According to r²SCAN, an ordered alloy with As on 1 of 16 Si sites in Si (Fd-3m) (neutral Si15As cell of symmetry F-43m, in tension along [111], other stresses relaxed) has a length of the most stretched Si–As bond at 0% tensile strain of 2.438 angstrom, a length of the most stretched Si–As bond at 1% tensile strain of 2.453 angstrom, a length of the most stretched Si–As bond at 2.5% tensile strain of 2.479 angstrom, a length of the most stretched Si–As bond at 5% tensile strain of 2.531 angstrom, a length of the most stretched Si–As bond at 7.5% tensile strain of 2.595 angstrom and a length of the most stretched Si–As bond at 10% tensile strain of 2.675 angstrom.